## Sn$_3$Ge$_4$Si$_5$ (P1, no. 1)
r2SCAN meta-GGA results
cell length a: 4.072 Å
unit cell dimension b: 6.741 Å
cell parameter along the c axis: 10.83 Å

## CaMnCl6, sheet
HSE06 hybrid DFT results
electron affinity χ: 5.94 eV

## SrPt3Si2 (P63/mmc), (10-10) surface, 3.6 Å film
SCAN+rVV10 results
work function Φ: 4.16 eV

## Ba$_4$Sc$_2$TaSnO$_{12}$ (I4/mmm, no. 139)
DFT (PBEsol) results
polycrystalline longitudinal elastic wave velocity v$_l$: 6.229 km s⁻¹
polycrystalline shear wave velocity: 3.570 km s⁻¹
Debye temperature from elastic wave velocities: 490.6 K

## K$_2$HgTe$_2$ (C2/m, no. 12)
MACE-MPA-0+D3(BJ) (machine-learned potential) results
remark: without LO-TO splitting
highest optical phonon frequency at Γ: 200 cm⁻¹

## Ca$_4$Bi$_6$O$_{13}$ (Amm2, no. 38), neutral Li interstitial, 46-atom supercell, elemental reference states
HSE06 hybrid DFT results
remark: doubtful: it includes the strain energy of another functional's geometry
E$_f$: -0.03 eV

## Zr$_2$RuPd (P4/mmm, no. 123)
HSE06 hybrid DFT results
remark: doubtful: it includes the strain energy of another functional's geometry
ΔH$_f$: -0.75 eV/atom

## Ba4LaSn3O12 (Im-3m), neutral Ba vacancy, 40-atom cell
vdW-DF results
DOS near E$_F$ (about ±0.4 eV): 0.757 states/eV per atom

## Ba$_3$Au (Cmcm, no. 63), neutral Au vacancy, Au-rich case, periodic cell with 24 atoms
DFT (PBEsol) results
E$_f$: 1.60 eV

## MgCN$_2$ (R$\bar{3}$m, no. 166), (10$\bar{1}$0) slab, film thickness 7.5 Å
r2SCAN meta-GGA results
electron affinity χ: 3.56 eV

## MnFe$_2$Al$_3$ (P4/mmm, no. 123), (101) slab, film thickness 5.4 Å
PBEsol+DMFT results
largest lasting magnetic moment of any d shell in the paramagnetic regime: 2.858 μB
maximum instantaneous local moment of a d shell: 3.193 μB

## In$_2$AlPAs$_2$ (I$\bar{4}$m2, no. 119), (100) slab, film thickness 4.2 Å
DFT (PBEsol) results
ionization energy: 5.29 eV

## Ho$_2$SbO$_2$ (I4/mmm, no. 139), (100) slab, film thickness 3.8 Å
DFT (PBEsol) results
DOS near E$_F$ (about ±0.2 eV): 0.977 states/eV per atom
maximum local spin moment: 3.729 μB

## KUF$_6$ (R$\bar{3}$, no. 148)
HISS results
maximum local spin moment: 0.859 μB

## WTiC$_2$ (Pmm2, no. 25), neutral W vacancy, 32-atom supercell, elemental reference states
PET-MAD-S 1.6 (machine-learned potential) results
E$_f$: 5.98 eV

## BeZn$_2$Hg$_2$Te$_5$ (Pm, no. 6)
WC results
electron effective mass m*: 0.04 mₑ